Computed values

When an indium dangling bond with two P neighbours and one O neighbour plus an added Cl atom, near a HfO2/InP(001) (In-terminated) interface (1.0 Å inside InP from interface 2, where its bottom cation-terminated (001) surface meets HfO2) is calculated with HISS (remark: one site in one model; a lower structure may be missing; the passivant also bonds to other atoms; the same calculation in HSE06 missed its lab check), the E(+2/0) − E_V, with E_V of InP is 0.64 eV.

We ran TASK on a vacant In site near the interface of Al2O3 with In-terminated InP(001) (d = 0.2 Å from interface 1 on the InP side, upper InP (001) face with cation termination contacting Al2O3, 3×O + 2×P coordination) (remark: one site in one model; a metastable level in HSE06; the defect moves or rebonds away from this site; includes a wider rearrangement of the stack; the same calculation in HSE06 missed its lab check) and found that its E(+3/+2) − E_V, with E_V of InP is 1.47 eV.

When interstitial H near the interface of pseudomorphic In0.5Ga0.5As on InP(001) (3.4 Å into the InP from interface 1, bonded to 1 P at charge +1, bonded to 1 In at charge -1) is calculated with DFT-HSE06 (remark: one site in one model; one charge is only metastable; its depth differs with its charge; this method missed its lab check), the E(+1/-1) − E_V, with E_V of InP is 1.30 eV, the (+1/-1) charge transition level below the CBM of InP is 0.02 eV, the E(0/-1) − E_V, with E_V of In0.5Ga0.5As is 0.54 eV, the (0/-1) charge transition level below the CBM of In0.5Ga0.5As is -0.02 eV, the E(0/-1) − E_V, with E_V of InP is 1.00 eV and the (0/-1) charge transition level below the CBM of InP is 0.32 eV.